Computed values

According to DFT (r2SCAN), tetragonal ZnAu$_{6}$Ag$_{2}$ (space group P4$_{2}$/mnm) has a reflectance (450 nm) of 39 %, a reflectance (550 nm) of 83 %, a reflectance (633 nm) of 90 % and a reflectance (650 nm) of 91 %. At the DFT (r2SCAN) level, hexagonal Al$_{3}$RuZr$_{3}$Si$_{2}$ (space group P-62m) shows a colour CIELAB (L*) of 75, a colour CIELAB (a*) of 3, a colour CIELAB (b*) of -3 and a colour CIELAB (C*) of 4. At the DFT (r2SCAN) level, orthorhombic ordered Ba$_{0.5}$Ca$_{0.5}$Pd$_{5}$ (space group Pmmm) shows a mean Bader basin volume (Ba) of 23.3 Å³, a mean Bader basin volume (Ca) of 13.8 Å³ and a mean Bader basin volume (Pd) of 18.6 Å³. According to r2SCAN+rVV10, CsMg4BiSb2 (space group P4/mmm) has a calculated least direct gap with spin-orbit coupling of 1.10 eV.